## KBiNb4O4F16 (Pnn2)
r2SCANh results
remark: without LO-TO splitting
top optical phonon: 996 cm-1

## Pt2IrTeSe5 (Cm)
r2SCAN+rVV10 results
free path beyond which half of the heat is carried at 300 K by the Boltzmann equation in r2SCAN: 70.2 nm
share of the heat-carrying phonons' scattering that is by four-phonon collisions at 300 K by the Boltzmann equation in r2SCAN: 3.9 %